Simulation summary

At the r²SCAN+rVV10 level, GeSiC2 (P-6m2) (-0.5% uniaxial strain along [11-20]) shows an energy relative to the unstrained cell of 0.577 meV/atom and a uniaxial stress, positive in tension of -2.246 GPa.
According to MS1, ordered CdS₀.₅Se₀.₅ (R3m) (ε_biax = -3% in the (0001) plane) has an energy relative to the unstrained cell of 15.29 meV/atom and a mean in-plane stress, positive in tension of -2.856 GPa.
According to spline MEAM (force field), ω-titanium (+2.4% strain applied along the [11̄00] axis) has an energy relative to the unstrained cell of 3.469 meV/atom and a uniaxial stress, positive in tension of 2.591 GPa.
At the PBEsol+D3 level, silicon carbide (SiC) (Cmmm) (sheared by +4.5% between the [010] and [100] axes) shows an energy relative to the unstrained cell of 0.985 meV/atom and a shear stress of 0.519 GPa.